Simulation summary

formula & space group & method & average volume per atom [Å3/atom] \\
\hline
MgZnGeO4 & P4122, #91 & HSE & 10.3 \\